## Mg$_{5}$In$_{6}$Al (space group Immm), (001) face, 13.6 Å thick
r²SCAN results
workfunction: 4.0 eV

## CrIrGa$_{2}$ (space group Fm$\bar{3}$m), (110) face, 10.7 Å thick
DFT-LDA results
workfunction: 4.9 eV

## PtCu4Ga (space group P-3m1), (11-20) surface, 6.2 Å film
optB88-vdW results
workfunction: 4.9 eV

## Mg2YGa4 (space group C2/c), (001) surface, 8.7 Å film
GAM results
workfunction: 3.7 eV

## MoSi2 (space group Pnma), (001) surface, 12.5 Å film
GGA-PBEsol results
workfunction: 3.8 eV
expt.: MoSi2 (I4/mmm): work function = 4.5 eV

## Mg$_{4}$RhAu$_{2}$Ag (space group R$\bar{3}$m), (11$\bar{2}$0) face, 9.1 Å thick
HSE results
workfunction: 4.0 eV

## NbWSSe$_{3}$ (space group Pmn2$_{1}$), two-dimensional (2D) nanosheet, 4 monolayers
r²SCAN results
remark: doubtful
workfunction: 5.7 eV

## AgCu$_{4}$Al$_{2}$ (space group I4/mmm), (100) face, 6.0 Å thick
GGA-PBEsol results
remark: doubtful: the cells may differ in a second way, such as a distortion that only some of them made, so their differences needn't come from the stated change
workfunction: 4.2 eV